| crystal | symmetry | method | computed direct gap Eg^dir [eV] |
|---|---|---|---|
| AsAuNa₂ | Cmcm, No. 63 | DFT-HSE06 | 0.81 |